Q: What does r2SCAN+rVV10 give for a 2D sheet of CdH2O2 in P-3m1, trigonal (3-layer)?
A: The IP is 4.5 eV.

Q: What does PBE+D3(BJ) give for a 2D sheet of BiSbSe2Te in R3m, rhombohedral (1 monolayer)?
A: The IP is 5.6 eV.